Computed values

Within PBEsol, ordered Hf1.5Zr0.5Sn (No. 115) (-1% biaxial strain in the (001) plane) is found to have a lowest optical phonon at the zone centre (negative if imaginary) of 63.72 cm⁻¹.
Ti6SeO5 (No. 189) was studied in GFN1-xTB (tight binding), where its lowest optical phonon at the zone centre (negative if imaginary) equals -92.85 cm⁻¹.